polar orthorhombic (Pca21) Hf0.5Zr0.5O2, coherently strained (011) film, -1% biaxial, disorder represented by one Hf16Zr16O64 quasirandom cell, single ferroelectric domain, 1-axis long, 3-axis parallel to the fluorite-referenced polarization
functional: DFT (PBEsol)
remark: not checked against measurements
piezoelectric constant e33: -1.44 C/m²
piezoelectric constant e31: -1.20 C/m²
piezoelectric constant e32: -1.47 C/m²
piezoelectric constant e15: -0.14 C/m²
piezoelectric constant e24: 0.80 C/m²

wurtzite Al0.75Sc0.25N with Hf on 12.5% of the cation sites and compensating vacancies on 4.17% of the cation sites, stress-free, one quasi-random Al28Sc12Hf6N48 cell, single domain
functional: DFT (PBEsol)
remark: not checked against measurements
piezoelectric constant e33: 3.43 C/m²
piezoelectric constant e31: -0.71 C/m²
piezoelectric constant e15: -0.16 C/m²
piezoelectric constant e31,f of a clamped film: -3.32 C/m²

wz-Ga0.75Sc0.25N with a cation-site In concentration of 12.5%, fully relaxed, single Ga30Sc12In6N48 SQS, single domain
functional: DFT-LDA
remark: not checked against measurements
piezoelectric constant e33: 1.57 C/m²
piezoelectric constant e31: -0.56 C/m²
piezoelectric constant e15: -0.31 C/m²
piezoelectric constant e31,f of a clamped film: -1.32 C/m²

wurtzite AlN with Y on 8.33% of the cation sites, with the dopants confined to every second basal plane, stress-free, Al44Y4N48 cell, single domain
functional: r2SCAN meta-GGA
remark: not checked against measurements
piezoelectric constant e33: 1.55 C/m²
piezoelectric constant e31: -0.60 C/m²
piezoelectric constant e15: -0.35 C/m²
piezoelectric constant e31,f of a clamped film: -1.10 C/m²

wurtzite Ga0.75Sc0.25N with La on 2.08% of the cation sites, stress-free, one quasi-random Ga35Sc12LaN48 cell, single domain
functional: HSE06 hybrid DFT
remark: not checked against measurements
piezoelectric constant e33: 1.51 C/m²
piezoelectric constant e31: -0.49 C/m²
piezoelectric constant e15: -0.29 C/m²
piezoelectric constant e31,f of a clamped film: -1.16 C/m²

polar orthorhombic (Pca21) ZrO2 with Ba on 3.12% of the cation sites and compensating vacancies on 1.56% of the O sites, (001) film at 0% biaxial strain, one quasi-random Zr31BaO63 cell, single domain, axis 1 the long one and 3 along the polarization as counted from fluorite
functional: DFT-LDA
remark: not checked against measurements
piezoelectric constant e33: -1.81 C/m²
piezoelectric constant e31: -1.16 C/m²
piezoelectric constant e32: -1.91 C/m²
piezoelectric constant e15: -0.17 C/m²
piezoelectric constant e24: 0.69 C/m²

Y-doped polar orthorhombic HfO2 (Pca2₁) with Y on 6.25% of cation sites and charge-compensating vacancies on 1.56% of O sites, coherently strained (111) film, +3% biaxial, disorder represented by one Hf30Y2O63 quasirandom cell, single ferroelectric domain, 1-axis long, 3-axis parallel to the fluorite-referenced polarization
functional: r2SCAN meta-GGA
remark: not checked against measurements; functionals disagree widely
piezoelectric constant e33: -2.96 C/m²

wurtzite ZnO with Ca on 25% of the cation sites, (0001) film at +1% biaxial strain, one quasi-random Zn36Ca12O48 cell, single domain
functional: DFT-LDA
remark: not checked against measurements
piezoelectric constant e33: 1.95 C/m²
piezoelectric constant e31: -0.60 C/m²
piezoelectric constant e15: -0.40 C/m²
piezoelectric constant e31,f of a clamped film: -2.11 C/m²

Ca-doped polar orthorhombic HfO2 (Pca2₁) with Ca on 3.12% of cation sites and charge-compensating vacancies on 1.56% of O sites, coherently strained (001) film, -2% biaxial, disorder represented by one Hf31CaO63 quasirandom cell, single ferroelectric domain, 1-axis long, 3-axis parallel to the fluorite-referenced polarization
functional: DFT-LDA
remark: not checked against measurements
piezoelectric constant e33: -0.86 C/m²
piezoelectric constant e31: -0.51 C/m²
piezoelectric constant e32: -1.46 C/m²
piezoelectric constant e15: 0.05 C/m²
piezoelectric constant e24: 0.80 C/m²

AlN (wurtzite), Ca content 8.33% and Hf content 8.33% of cation sites, single-domain (0001) epitaxial film, 0% biaxial strain, alloy modeled by one Al40Ca4Hf4N48 SQS
functional: r2SCAN meta-GGA
remark: not checked against measurements
piezoelectric constant e33: 1.67 C/m²
piezoelectric constant e31: -0.62 C/m²
piezoelectric constant e15: -0.33 C/m²
piezoelectric constant e31,f of a clamped film: -1.29 C/m²

polar o-HfO2 co-doped on the cation sublattice with Gd (3.12%) and Ta (3.12%), unstressed, one Hf30GdTaO64 special quasi-random structure, single-domain, long axis labelled 1, positive 3 along the polarization relative to the fluorite parent phase
functional: DFT (PBEsol)
remark: not checked against measurements
piezoelectric constant e33: -1.38 C/m²
piezoelectric constant e31: -1.63 C/m²
piezoelectric constant e32: -1.42 C/m²
piezoelectric constant e15: -0.23 C/m²
piezoelectric constant e24: 0.70 C/m²

columnar-ordered B-substituted wurtzite AlN (B on 8.33% of cation sites, filled columns parallel to the c axis), Al44B4N48 supercell, zero stress, monodomain
functional: DFT (PBEsol)
remark: not checked against measurements
piezoelectric constant e33: 1.60 C/m²
piezoelectric constant e31: -0.61 C/m²
piezoelectric constant e15: -0.29 C/m²
piezoelectric constant e31,f of a clamped film: -1.11 C/m²

polar orthorhombic (Pca21) HfO2 with Al on 18.8% of the cation sites and compensating vacancies on 4.69% of the O sites, stress-free, one quasi-random Hf26Al6O61 cell, single domain, axis 1 the long one and 3 along the polarization as counted from fluorite
functional: r2SCAN+rVV10
remark: not checked against measurements; the polar phase is strongly distorted
piezoelectric constant e33: -2.22 C/m²
piezoelectric constant e31: -1.82 C/m²
piezoelectric constant e32: -0.99 C/m²
piezoelectric constant e15: -0.17 C/m²
piezoelectric constant e24: 0.72 C/m²

wz-Al0.67Sc0.33N with a cation-site Gd concentration of 16.7%, fully relaxed, single Al24Sc16Gd8N48 SQS, single domain
functional: DFT (PBEsol)
remark: not checked against measurements
piezoelectric constant e33: 2.90 C/m²
piezoelectric constant e31: -0.80 C/m²
piezoelectric constant e15: -0.26 C/m²
piezoelectric constant e31,f of a clamped film: -3.10 C/m²

polar orthorhombic HfO2 with Ti substituting for 6.25% of the cations, coherently strained (111) film, -3% biaxial, disorder represented by one Hf30Ti2O64 quasirandom cell, single ferroelectric domain, 1-axis long, 3-axis parallel to the fluorite-referenced polarization
functional: DFT-LDA
remark: not checked against measurements
piezoelectric constant e33: -2.21 C/m²
piezoelectric constant e31: -1.00 C/m²
piezoelectric constant e32: -1.68 C/m²
piezoelectric constant e15: -0.11 C/m²
piezoelectric constant e24: 0.84 C/m²

wurtzite GaN with Zn on 16.7% of the cation sites and Si on 16.7% of the cation sites, (0001) film at -2% biaxial strain, one quasi-random Ga32Zn8Si8N48 cell, single domain
functional: DFT-LDA
remark: not checked against measurements
piezoelectric constant e33: 0.57 C/m²
piezoelectric constant e31: -0.66 C/m²
piezoelectric constant e15: -0.42 C/m²
piezoelectric constant e31,f of a clamped film: -0.81 C/m²

wurtzite AlN alloyed with La at 8.33% of cation sites, where La-containing and La-free basal cation planes alternate, Al44La4N48 supercell, zero stress, monodomain
functional: r2SCAN meta-GGA
remark: not checked against measurements
piezoelectric constant e33: 1.22 C/m²
piezoelectric constant e31: -0.52 C/m²
piezoelectric constant e15: -0.47 C/m²
piezoelectric constant e31,f of a clamped film: -0.86 C/m²

wurtzite Al0.67Sc0.33N with Si on 4.17% of the cation sites and C on 4.17% of the anion sites, fully relaxed, single Al30Sc16Si2C2N46 SQS, single domain
functional: DFT-LDA
remark: not checked against measurements
piezoelectric constant e33: 2.81 C/m²
piezoelectric constant e31: -0.82 C/m²
piezoelectric constant e15: -0.26 C/m²
piezoelectric constant e31,f of a clamped film: -2.76 C/m²

wz-Al0.67Sc0.33N with a cation-site Y concentration of 8.33%, single-domain (0001) epitaxial film, -2% biaxial strain, alloy modeled by one Al28Sc16Y4N48 SQS
functional: DFT (PBEsol)
remark: not checked against measurements
piezoelectric constant e33: 2.13 C/m²
piezoelectric constant e31: -0.72 C/m²
piezoelectric constant e15: -0.44 C/m²
piezoelectric constant e31,f of a clamped film: -2.01 C/m²

wz-AlN with a cation-site Gd concentration of 8.33%, single-domain (0001) epitaxial film, -3% biaxial strain, alloy modeled by one Al44Gd4N48 SQS
functional: r2SCAN meta-GGA
remark: not checked against measurements
piezoelectric constant e33: 1.00 C/m²
piezoelectric constant e31: -0.74 C/m²
piezoelectric constant e15: -0.57 C/m²
piezoelectric constant e31,f of a clamped film: -1.04 C/m²

polar orthorhombic (Pca21) HfO2 with 50% Zr on the cation sites, the dopants filling adjacent cation planes in turn, normal to the b axis, σ = 0, Hf16Zr16O64 simulation cell, monodomain, direction 1 = longest axis, direction 3 = +P defined from the fluorite structure
functional: DFT (PBEsol)
remark: not checked against measurements
piezoelectric constant e33: -1.45 C/m²
piezoelectric constant e31: -1.54 C/m²
piezoelectric constant e32: -1.58 C/m²
piezoelectric constant e15: -0.24 C/m²
piezoelectric constant e24: 0.73 C/m²

wurtzite Al0.75Sc0.25N with B on 8.33% of the cation sites, (0001) film at -1% biaxial strain, one quasi-random Al32Sc12B4N48 cell, single domain
functional: r2SCAN meta-GGA
remark: not checked against measurements
piezoelectric constant e33: 1.88 C/m²
piezoelectric constant e31: -0.61 C/m²
piezoelectric constant e15: -0.33 C/m²
piezoelectric constant e31,f of a clamped film: -1.46 C/m²

polar orthorhombic ZrO2 with Ce substituting for 12.5% of the cations, coherently strained (111) film, -2% biaxial, disorder represented by one Zr28Ce4O64 quasirandom cell, single ferroelectric domain, 1-axis long, 3-axis parallel to the fluorite-referenced polarization
functional: r2SCAN meta-GGA
remark: not checked against measurements
piezoelectric constant e33: -2.05 C/m²
piezoelectric constant e31: -1.26 C/m²
piezoelectric constant e32: -1.93 C/m²
piezoelectric constant e15: -0.09 C/m²
piezoelectric constant e24: 0.86 C/m²

polar orthorhombic (Pca21) Hf0.5Zr0.5O2 with Y on 6.25% of the cation sites, compensating vacancies on 1.56% of the O sites and uncompensated vacancies on 1.56% of the O sites, stress-free, one quasi-random Hf15Zr15Y2O62 cell, single domain, axis 1 the long one and 3 along the polarization as counted from fluorite
functional: r2SCAN+rVV10
remark: not checked against measurements
piezoelectric constant e33: -1.58 C/m²
piezoelectric constant e31: -1.30 C/m²
piezoelectric constant e32: -1.58 C/m²
piezoelectric constant e15: -0.21 C/m²
piezoelectric constant e24: 0.58 C/m²

Al-doped wurtzite ZnO with Al on 12.5% of cation sites and charge-compensating vacancies on 6.25% of cation sites, fully relaxed, single Zn39Al6O48 SQS, single domain
functional: r2SCAN meta-GGA
remark: not checked against measurements
piezoelectric constant e33: 1.27 C/m²
piezoelectric constant e31: -0.62 C/m²
piezoelectric constant e15: -0.45 C/m²
piezoelectric constant e31,f of a clamped film: -1.24 C/m²

GaN (wurtzite), Mg content 8.33% and Zr content 8.33% of cation sites, single-domain (0001) epitaxial film, 0% biaxial strain, alloy modeled by one Ga40Mg4Zr4N48 SQS
functional: DFT-LDA
remark: not checked against measurements
piezoelectric constant e33: 1.31 C/m²
piezoelectric constant e31: -0.54 C/m²
piezoelectric constant e15: -0.33 C/m²
piezoelectric constant e31,f of a clamped film: -0.98 C/m²

AlN (wurtzite), Sr content 4.17% and Hf content 4.17% of cation sites, fully relaxed, single Al44Sr2Hf2N48 SQS, single domain
functional: r2SCAN+rVV10
remark: not checked against measurements
piezoelectric constant e33: 1.70 C/m²
piezoelectric constant e31: -0.59 C/m²
piezoelectric constant e15: -0.35 C/m²
piezoelectric constant e31,f of a clamped film: -1.17 C/m²

Lu-doped polar orthorhombic HfO2 (Pca2₁) with Lu on 18.8% of cation sites and charge-compensating vacancies on 4.69% of O sites, unstressed, one Hf26Lu6O61 special quasi-random structure, single-domain, long axis labelled 1, positive 3 along the polarization relative to the fluorite parent phase
functional: HSE06 hybrid DFT
remark: not checked against measurements; the polar phase is strongly distorted; a more distorted form of the stress-free polar phase is lower
piezoelectric constant e33: 0.19 C/m²
piezoelectric constant e31: 0.60 C/m²
piezoelectric constant e32: -0.13 C/m²
piezoelectric constant e15: 0.30 C/m²
piezoelectric constant e24: 0.72 C/m²

wurtzite AlN alloyed with Sc at 25% of cation sites, where Sc-containing and Sc-free basal cation planes alternate, Al36Sc12N48 supercell, zero stress, monodomain
functional: DFT (PBEsol)
piezoelectric constant e33: 1.98 C/m²
piezoelectric constant e31: -0.65 C/m²
piezoelectric constant e15: -0.32 C/m²
piezoelectric constant e31,f of a clamped film: -1.66 C/m²

Sc,F-codoped polar orthorhombic HfO2 (Pca2₁) with Sc on 12.5% of cation sites and F on 6.25% of anion sites, unstressed, one Hf28Sc4O60F4 special quasi-random structure, single-domain, long axis labelled 1, positive 3 along the polarization relative to the fluorite parent phase
functional: DFT (PBEsol)
remark: not checked against measurements
piezoelectric constant e33: -1.13 C/m²
piezoelectric constant e31: -1.46 C/m²
piezoelectric constant e32: -1.35 C/m²
piezoelectric constant e15: -0.27 C/m²
piezoelectric constant e24: 0.54 C/m²

wz-AlN with a cation-site Y concentration of 33.3%, single-domain (0001) epitaxial film, +3% biaxial strain, alloy modeled by one Al32Y16N48 SQS
functional: r2SCAN meta-GGA
remark: not checked against measurements
piezoelectric constant e33: 2.46 C/m²
piezoelectric constant e31: -0.57 C/m²
piezoelectric constant e15: -0.19 C/m²
piezoelectric constant e31,f of a clamped film: -1.92 C/m²

AlN (wurtzite), Zn content 16.7% and Si content 16.7% of cation sites, single-domain (0001) epitaxial film, +1% biaxial strain, alloy modeled by one Al32Zn8Si8N48 SQS
functional: DFT (PBEsol)
remark: not checked against measurements
piezoelectric constant e33: 1.45 C/m²
piezoelectric constant e31: -0.49 C/m²
piezoelectric constant e15: -0.27 C/m²
piezoelectric constant e31,f of a clamped film: -0.93 C/m²